DFT results

* rhombohedral SnBi2HfO6 (R3, #146): PBEsol bulk modulus B 76 GPa
* Au4Zn4Ge (I4/mmm): PBEsol formation energy from the elements -0.08 eV/atom